Simulation summary

With r2SCAN, we obtain for Na diffusion via vacancies in tantalum(IV) carbide (Fm$\bar{3}$m) (substitutional on the Ta site, paired with V_Ta) (remark: not checked against measurements) a solute–vacancy binding enthalpy at 0 K (positive when the pair is bound) of -0.18 eV.

Calculations on Ni migration by the vacancy mechanism in RuSi (Pm-3m) (on Si's site, paired with a vacancy of Si) with RPBE on r2SCAN geometries (remark: not checked against measurements; may not be converged with the cell's size) yield a solute–vacancy binding enthalpy at 0 K (positive when the pair is bound) of -0.11 eV.

Calculations on Ta diffusion via vacancies in niobium(IV) carbide (Fm$\bar{3}$m) (substitutional on the Nb site, paired with V_Nb) with PBEsol on r2SCAN geometries (remark: not checked against measurements; the ideal crystal is unstable in this method) yield a solute–vacancy binding enthalpy at 0 K (positive when the pair is bound) of 0.04 eV.

Calculations on Y migration by the vacancy mechanism in Ti2CN (I41/amd) (an ordered alloy, on Ti's site, paired with a vacancy of Ti) with optB86b-vdW on r2SCAN geometries (remark: not checked against measurements) yield a solute–vacancy binding enthalpy at 0 K (positive when the pair is bound) of 0.09 eV.

With PBEsol on r2SCAN geometries, we obtain for Zr diffusion via vacancies in tantalum(III) nitride (P$\bar{6}$2m) (substitutional on the Ta site, paired with V_Ta) (remark: not checked against measurements; may not be converged with the cell's size) a solute–vacancy binding enthalpy at 0 K (positive when the pair is bound) of -0.17 eV.

Calculations on Rh migration by the vacancy mechanism in RuTi (Pm-3m) (on Ru's site, paired with a vacancy of Ru) with r2SCAN (remark: not checked against measurements) yield a solute–vacancy binding enthalpy at 0 K (positive when the pair is bound) of 0.14 eV.

With r2SCAN, we obtain for vanadium diffusion via vacancies in iridium monosilicide (Pnma) (substitutional on the Ir site, paired with an Ir vacancy, b < a < c setting) (remark: not checked against measurements) a solute–vacancy binding enthalpy at 0 K (positive when the pair is bound) of 0.15 eV.

Calculations on Mo diffusion via vacancies in vanadium aluminium carbide (P6$_3$/mmc) (substitutional on the Al site, paired with V_Al) with RPBE on r2SCAN geometries (remark: not checked against measurements) yield a solute–vacancy binding enthalpy at 0 K (positive when the pair is bound) of -0.04 eV.

With RPBE on r2SCAN geometries, we obtain for Ir migration by the vacancy mechanism in NiAl (Pm-3m) (on Ni's site, paired with a vacancy of Ni) (remark: not checked against measurements) a solute–vacancy binding enthalpy at 0 K (positive when the pair is bound) of 0.07 eV.

With RPBE on r2SCAN geometries, we obtain for Os diffusion via vacancies in AlSc (Pm$\bar{3}$m) (substitutional on the Al site, paired with V_Al) (remark: not checked against measurements) a solute–vacancy binding enthalpy at 0 K (positive when the pair is bound) of 0.15 eV.

With PBEsol on r2SCAN geometries, we obtain for Nb diffusion via vacancies in zirconium(IV) carbide (Fm$\bar{3}$m) (substitutional on the Zr site, paired with V_Zr) (remark: not checked against measurements) a solute–vacancy binding enthalpy at 0 K (positive when the pair is bound) of 0.22 eV.

With r2SCAN, we obtain for Pd migration by the vacancy mechanism in VN (P-6m2) (on N's site, paired with a vacancy of N) (remark: not checked against measurements; the host rearranges differently round the pair and the lone vacancy) a solute–vacancy binding enthalpy at 0 K (positive when the pair is bound) of 1.02 eV.

Calculations on In diffusion via vacancies in dipalladium silicide (P$\bar{6}$2m) (substitutional on the Pd site, paired with V_Pd) with r2SCAN (remark: not checked against measurements; the host rearranges differently round the pair and the lone vacancy) yield a solute–vacancy binding enthalpy at 0 K (positive when the pair is bound) of 0.37 eV.

With optB86b-vdW on r2SCAN geometries, we obtain for Co diffusion via vacancies in rhodium aluminide (Pm$\bar{3}$m) (substitutional on the Al site, paired with V_Al) (remark: not checked against measurements) a solute–vacancy binding enthalpy at 0 K (positive when the pair is bound) of -0.15 eV.

Calculations on Ag diffusion via vacancies in molybdenum monophosphide (P$\bar{6}$m2) (substitutional on the Mo site, paired with V_Mo) with RPBE on r2SCAN geometries (remark: not checked against measurements; a structure wasn't relaxed in its final electronic state) yield a solute–vacancy binding enthalpy at 0 K (positive when the pair is bound) of 0.26 eV.

With r2SCAN, we obtain for Cd diffusion via vacancies in tantalum diboride (P6/mmm) (substitutional on the Ta site, paired with V_Ta) (remark: not checked against measurements; the ideal crystal is unstable in this method; a structure wasn't relaxed in its final electronic state) a solute–vacancy binding enthalpy at 0 K (positive when the pair is bound) of 0.05 eV.

With PBEsol on r2SCAN geometries, we obtain for Zn diffusion via vacancies in hafnium diboride (P6/mmm) (substitutional on the Hf site, paired with V_Hf) (remark: not checked against measurements; may not be converged with the cell's size) a solute–vacancy binding enthalpy at 0 K (positive when the pair is bound) of -0.23 eV.

With optB86b-vdW on r2SCAN geometries, we obtain for In diffusion via vacancies in cobalt disilicide (Fm$\bar{3}$m) (substitutional on the Si site, paired with V_Si) (remark: not checked against measurements; may not be converged with the cell's size; the host rearranges differently round the pair and the lone vacancy) a solute–vacancy binding enthalpy at 0 K (positive when the pair is bound) of 0.50 eV.

With RPBE on r2SCAN geometries, we obtain for In diffusion via vacancies in ditantalum carbide (P$\bar{3}$m1) (substitutional on the Ta site, paired with V_Ta) (remark: not checked against measurements) a solute–vacancy binding enthalpy at 0 K (positive when the pair is bound) of 1.05 eV.

With RPBE on r2SCAN geometries, we obtain for Mn diffusion via vacancies in AlCTa$_2$ (P6$_3$/mmc) (substitutional on the Al site, paired with V_Al) (remark: not checked against measurements) a solute–vacancy binding enthalpy at 0 K (positive when the pair is bound) of -0.10 eV.

With r2SCAN, we obtain for Cd diffusion via vacancies in tantalum heminitride (P$\bar{3}$1m) (substitutional on the Ta site, paired with V_Ta) (remark: not checked against measurements) a solute–vacancy binding enthalpy at 0 K (positive when the pair is bound) of 0.44 eV.

With RPBE on r2SCAN geometries, we obtain for Sb diffusion via vacancies in titanium(III) nitride (Fm$\bar{3}$m) (substitutional on the Ti site, paired with V_Ti) (remark: not checked against measurements) a solute–vacancy binding enthalpy at 0 K (positive when the pair is bound) of 0.34 eV.

Calculations on vanadium diffusion via vacancies in titanium disilicide (Cmcm) (substituting for Ti, with an Ti vacancy partner, cell setting a < c < b) with optB86b-vdW on r2SCAN geometries (remark: not checked against measurements) yield a solute–vacancy binding enthalpy at 0 K (positive when the pair is bound) of 0.12 eV.

With RPBE on r2SCAN geometries, we obtain for La diffusion via vacancies in niobium(III) nitride (P$\bar{6}$m2) (substitutional on the Nb site, paired with V_Nb) (remark: not checked against measurements) a solute–vacancy binding enthalpy at 0 K (positive when the pair is bound) of 1.54 eV.

With optB86b-vdW on r2SCAN geometries, we obtain for Rh diffusion via vacancies in hafnium(IV) carbide (Fm$\bar{3}$m) (substitutional on the C site, paired with V_C) (remark: not checked against measurements) a solute–vacancy binding enthalpy at 0 K (positive when the pair is bound) of 0.30 eV.

Calculations on Ti diffusion via vacancies in niobium disilicide (P6$_2$22) (substitutional on the Nb site, paired with V_Nb) with RPBE on r2SCAN geometries (remark: not checked against measurements) yield a solute–vacancy binding enthalpy at 0 K (positive when the pair is bound) of 0.03 eV.

With PBEsol on r2SCAN geometries, we obtain for Na diffusion via vacancies in dititanium nitride (P4$_2$/mnm) (substitutional on the Ti site, paired with V_Ti) (remark: not checked against measurements) a solute–vacancy binding enthalpy at 0 K (positive when the pair is bound) of 0.33 eV.

Calculations on Mg migration by the vacancy mechanism in AuAl2 (Fm-3m) (on Al's site, paired with a vacancy of Al) with RPBE on r2SCAN geometries (remark: not checked against measurements) yield a solute–vacancy binding enthalpy at 0 K (positive when the pair is bound) of 0.07 eV.

With PBEsol on r2SCAN geometries, we obtain for Sn diffusion via vacancies in trinickel silicide (Pm$\bar{3}$m) (from substitutional Sn on the Ni sublattice plus an Ni vacancy, the most stable pair having Sn on an Si site) (remark: not checked against measurements; the host rearranges differently round the pair and the lone vacancy) a solute–vacancy binding enthalpy at 0 K (positive when the pair is bound) of 0.65 eV.

Calculations on Ge diffusion via vacancies in tungsten hemicarbide (P$\bar{3}$1m) (substitutional on the W site, paired with V_W) with RPBE on r2SCAN geometries (remark: not checked against measurements) yield a solute–vacancy binding enthalpy at 0 K (positive when the pair is bound) of 1.33 eV.

With PBEsol on r2SCAN geometries, we obtain for Rh diffusion via vacancies in AlIr (Pm$\bar{3}$m) (substitutional on the Ir site, paired with V_Ir) (remark: not checked against measurements) a solute–vacancy binding enthalpy at 0 K (positive when the pair is bound) of -0.01 eV.

With RPBE on r2SCAN geometries, we obtain for Pd diffusion via vacancies in molybdenum mononitride (Pnma) (replacing molybdenum, paired with a molybdenum vacancy, with b < c < a) (remark: not checked against measurements; the perfect host can distort, which makes this less sure; a structure wasn't relaxed in its final electronic state) a solute–vacancy binding enthalpy at 0 K (positive when the pair is bound) of 0.30 eV.